According to r²SCAN+rVV10 on r²SCAN geometries, decohesion at a (100) layer of calcium atoms substituting for molybdenum in Mo (Im-3m, cubic) (calcium sheet concentration 2.52/nm², equivalent to 1 in every 4 primitive planar cells, neutral supercell, split at an interlayer distance of 1.58 Å) (remark: not checked against measurements; r2SCAN probably overstates the clean faces' magnetism) has a change in the rigid work of separation per Ca atom (from the pure crystal's) of -3.50 eV, a peak traction (in rigid separation, estimated at r2SCAN's peak opening) of 36.4 GPa and a relative change in the peak traction (from the pure crystal's, estimated at r2SCAN's peak opening) of -18.4 %.